1. polar orthorhombic (Pca21) Hf0.25Zr0.75O2 with Ge on 6.25% of the cation sites, stress-free, one quasi-random Zr23Hf7Ge2O64 cell, uniform polarization reversal with oxygen crossing the cation planes, through Pbcm: r2SCAN+rVV10 mean anion displacement between the two polarization states, relative to the cations 0.795 angstrom, path-averaged dynamical charge of the anion -2.04 e
2. wz-AlN with La on 16.7% of all cation sites, added plane by plane to adjacent (0001) layers, unstressed, Al$_{40}$La$_8$N$_{48}$ simulation cell, collective (uniform) polarization switching through a layered hexagonal intermediate structure: r2SCAN+rVV10 mean anion displacement between the two polarization states, relative to the cations 1.283 angstrom, path-averaged dynamical charge of the anion -2.80 e
3. polar orthorhombic (Pca21) ZrO2 with Si on 3.12% of the cation sites, stress-free, one quasi-random Zr31SiO64 cell, uniform polarization reversal through the tetragonal structure: r2SCAN+rVV10 mean anion displacement between the two polarization states, relative to the cations 0.513 angstrom, path-averaged dynamical charge of the anion -1.96 e
4. polar orthorhombic Hf$_{0.5}$Zr$_{0.5}$O$_2$ containing Sn on 6.25% of cation sites and uncompensated V_O on 3.12% of O sites, fully relaxed, one Hf$_{15}$Zr$_{15}$Sn$_2$O$_{62}$ SQS, uniform shift-across (SA) switching path through Pbcm, O passing through the cation planes: r2SCAN+rVV10 mean anion displacement between the two polarization states, relative to the cations 0.678 angstrom, path-averaged dynamical charge of the anion -2.12 e
5. ferroelectric orthorhombic phase of ZrO$_2$ with 6.25% Ge on cation sites, the dopants filling neighbouring cation layers perpendicular to [010] one after another, σ = 0, Zr$_{30}$Ge$_2$O$_{64}$ cell, uniform +P → tetragonal → −P switching: r2SCAN+rVV10 mean anion displacement between the two polarization states, relative to the cations 0.456 angstrom, path-averaged dynamical charge of the anion -1.95 e
6. polar orthorhombic (Pca21) ZrO2 with Sn on 25% of the cation sites, stress-free, one quasi-random Zr24Sn8O64 cell, uniform polarization reversal through the tetragonal structure: r2SCAN+rVV10 mean anion displacement between the two polarization states, relative to the cations 0.425 angstrom, path-averaged dynamical charge of the anion -1.90 e
7. polar orthorhombic (space group No. 29) HfO$_2$ co-substituted with Y (6.25% of cation sites) and Ti (3.12% of cation sites) plus compensating O-site vacancies (1.56% of O sites), fully relaxed, one Hf$_{29}$Y$_2$TiO$_{63}$ SQS, uniform shift-across (SA) switching path through Pbcm, O passing through the cation planes: r2SCAN+rVV10 mean anion displacement between the two polarization states, relative to the cations 0.709 angstrom, path-averaged dynamical charge of the anion -2.04 e
8. polar orthorhombic (Pca21) ZrO2 with Al on 3.12% of the cation sites and Ta on 3.12% of the cation sites, stress-free, one quasi-random Zr30AlTaO64 cell, uniform polarization reversal through the tetragonal structure: r2SCAN+rVV10 mean anion displacement between the two polarization states, relative to the cations 0.543 angstrom, path-averaged dynamical charge of the anion -1.97 e
9. polar orthorhombic Hf$_{0.5}$Zr$_{0.5}$O$_2$ (space group 29) with cation-site Ga at 6.25% and compensating O vacancies on 1.56% of the O sublattice, biaxially strained (-3%) (001) film, single Hf$_{15}$Zr$_{15}$Ga$_2$O$_{63}$ SQS, coherent polarization reversal, O-crossing path through Pbcm (cation planes traversed): r2SCAN+rVV10 mean anion displacement between the two polarization states, relative to the cations 0.723 angstrom, path-averaged dynamical charge of the anion -1.94 e
10. AlN (wurtzite), Mg content 8.33% and Ta content 4.17% of cation sites, zero stress, single Al$_{42}$Mg$_4$Ta$_2$N$_{48}$ SQS, homogeneous polarization switching via the nonpolar h-BN-like phase: r2SCAN+rVV10 mean anion displacement between the two polarization states, relative to the cations 1.167 angstrom, path-averaged dynamical charge of the anion -2.97 e
11. polar orthorhombic ZrO$_2$ (space group 29) with cation-site Ba at 3.12% and compensating O vacancies on 1.56% of the O sublattice, biaxially strained (+2%) (111) film, single Zr$_{31}$BaO$_{63}$ SQS, coherent polarization reversal, O-crossing path through Pbcm (cation planes traversed): r2SCAN+rVV10 mean anion displacement between the two polarization states, relative to the cations 0.740 angstrom, path-averaged dynamical charge of the anion -2.03 e
12. La,Nb-codoped polar orthorhombic HfO$_2$ (Pca2₁) with 6.25% La and 6.25% Nb on the cation sites, stress-free, one SQS (Hf$_{28}$La$_2$Nb$_2$O$_{64}$), homogeneous switching, polar layers become spacers and spacers become polar: r2SCAN+rVV10 mean anion displacement between the two polarization states, relative to the cations 0.566 angstrom, path-averaged dynamical charge of the anion -1.96 e
13. Y,Ta-codoped polar orthorhombic Hf$_{0.5}$Zr$_{0.5}$O$_2$ (Pca2₁) with 6.25% Y and 6.25% Ta on the cation sites, fully relaxed, one Hf$_{14}$Zr$_{14}$Y$_2$Ta$_2$O$_{64}$ SQS, uniform shift-across (SA) switching path through Pbcm, O passing through the cation planes: r2SCAN+rVV10 mean anion displacement between the two polarization states, relative to the cations 0.698 angstrom, path-averaged dynamical charge of the anion -2.03 e
14. polar orthorhombic (Pca21) HfO2 with Al on 3.12% of the cation sites, Sc on 3.12% of the cation sites and compensating vacancies on 1.56% of the O sites, stress-free, one quasi-random Hf30AlScO63 cell, uniform polarization reversal with the polar and spacer layers swapping roles: r2SCAN+rVV10 mean anion displacement between the two polarization states, relative to the cations 0.540 angstrom, path-averaged dynamical charge of the anion -1.94 e
15. HfO$_2$:(Y,F) in the polar Pca2₁ phase, 6.25% cation-site Y and 3.12% anion-site F, σ = 0, Hf$_{30}$Y$_2$O$_{62}$F$_2$ SQS (one configuration), homogeneous P reversal through P4_2/nmc: r2SCAN+rVV10 (remark: the tetragonal structure is distorted) mean anion displacement between the two polarization states, relative to the cations 0.559 angstrom, path-averaged dynamical charge of the anion -1.87 e
16. Sc,Ta-codoped polar orthorhombic HfO$_2$ (Pca2₁) with 12.5% Sc and 12.5% Ta on the cation sites, stress-free, one SQS (Hf$_{24}$Sc$_4$Ta$_4$O$_{64}$), homogeneous switching, polar layers become spacers and spacers become polar: r2SCAN+rVV10 mean anion displacement between the two polarization states, relative to the cations 0.572 angstrom, path-averaged dynamical charge of the anion -1.95 e
17. polar orthorhombic HfO$_2$ containing Si on 3.12% of cation sites and uncompensated V_O on 3.12% of O sites, stress-free, one SQS (Hf$_{31}$SiO$_{62}$), homogeneous switching, polar layers become spacers and spacers become polar: r2SCAN+rVV10 mean anion displacement between the two polarization states, relative to the cations 0.529 angstrom, path-averaged dynamical charge of the anion -1.98 e
18. polar orthorhombic (space group No. 29) HfO$_2$ co-substituted with Al (6.25% of cation sites) and Ti (3.12% of cation sites) plus compensating O-site vacancies (1.56% of O sites), fully relaxed, one Hf$_{29}$Al$_2$TiO$_{63}$ SQS, uniform shift-across (SA) switching path through Pbcm, O passing through the cation planes: r2SCAN+rVV10 mean anion displacement between the two polarization states, relative to the cations 0.761 angstrom, path-averaged dynamical charge of the anion -2.03 e
19. polar orthorhombic (Pca21) Hf$_{0.25}$Zr$_{0.75}$O$_2$ with Ce on 6.25% of the cation sites, σ = 0, Zr$_{23}$Hf$_7$Ce$_2$O$_{64}$ SQS (one configuration), homogeneous P reversal through P4_2/nmc: r2SCAN+rVV10 mean anion displacement between the two polarization states, relative to the cations 0.560 angstrom, path-averaged dynamical charge of the anion -1.96 e
20. In,Ta-codoped polar orthorhombic Hf$_{0.5}$Zr$_{0.5}$O$_2$ (Pca2₁) with 12.5% In and 12.5% Ta on the cation sites, stress-free, one SQS (Hf$_{12}$Zr$_{12}$In$_4$Ta$_4$O$_{64}$), homogeneous switching, polar layers become spacers and spacers become polar: r2SCAN+rVV10 mean anion displacement between the two polarization states, relative to the cations 0.571 angstrom, path-averaged dynamical charge of the anion -1.95 e
21. polar orthorhombic Hf$_{0.5}$Zr$_{0.5}$O$_2$ (space group 29) with cation-site Sb at 12.5% and compensating O vacancies on 3.12% of the O sublattice, fully relaxed, one Hf$_{14}$Zr$_{14}$Sb$_4$O$_{62}$ SQS, uniform shift-across (SA) switching path through Pbcm, O passing through the cation planes: r2SCAN+rVV10 mean anion displacement between the two polarization states, relative to the cations 0.788 angstrom, path-averaged dynamical charge of the anion -2.12 e
22. Pca2₁ HfO$_2$, (111) film at +2% in-plane biaxial strain, single-domain switching, cross-plane oxygen motion through Pbcm: r2SCAN+rVV10 mean anion displacement between the two polarization states, relative to the cations 0.737 angstrom, path-averaged dynamical charge of the anion -2.05 e
23. polar orthorhombic HfO$_2$ (space group 29) with cation-site In at 6.25% and compensating O vacancies on 1.56% of the O sublattice, σ = 0, Hf$_{30}$In$_2$O$_{63}$ SQS (one configuration), homogeneous P reversal through P4_2/nmc: r2SCAN+rVV10 mean anion displacement between the two polarization states, relative to the cations 0.542 angstrom, path-averaged dynamical charge of the anion -1.95 e
24. polar orthorhombic HfO$_2$ (space group 29) with cation-site In at 18.8% and compensating O vacancies on 4.69% of the O sublattice, fully relaxed, one Hf$_{26}$In$_6$O$_{61}$ SQS, uniform shift-across (SA) switching path through Pbcm, O passing through the cation planes: r2SCAN+rVV10 mean anion displacement between the two polarization states, relative to the cations 0.788 angstrom, path-averaged dynamical charge of the anion -1.99 e